Formula, Symmetry, System, Theory, Result
VSe2 (vanadium diselenide), Pnnm, (110) surface, r²SCAN+rVV10, surface energy 0.9 J/m²
MgScZr3CN4, Imm2, -, DFT-r2SCAN, volume 12 Å³ per atom
In7HfV7O28(CO4), Cm, -, DFT-PBEsol, volume 13 Å³ per atom
GdPaHf6O16, P1, -, DFT-r2SCAN, bulk modulus 167 GPa
Li9Ni8Al19H, Cm, no spin, DFT-r2SCAN, formation energy -0.4 eV per atom
Tl12SiO4(TeO3)4, I-43m, -, DFT-r2SCAN, formation energy -1.0 eV per atom
RaYPd4Ge2Si2, P4/mmm, -, DFT-r2SCAN, density 7.77 g/cm³; cohesive energy 4.67 eV/atom; states at Fermi level 0.488 per eV per atom
ordered Mg0.2Zn0.8Se, Pmn2_1, -, DFT-r2SCAN, density 4.99 g/cm³; energy above competing phases 40 meV/atom; cohesive energy 2.96 eV/atom
CaBe2N2, P21/c, -, HSEsol, net magnetic moment 0.0 μB per atom
V2W2O11, P-1, -, r²SCAN+D4, formation energy -2.4 eV per atom
K2PbTi2O6, I4/mmm, -, r²SCAN+rVV10, density 4.96 g/cm³; energy above competing phases 43 meV/atom; cohesive energy 5.51 eV/atom
CaLaAlGeN4, P2_1, -, "PBEsol, at the ground state's structure", estimated depth of Ce³⁺'s 5d level below the conduction band 0.57 eV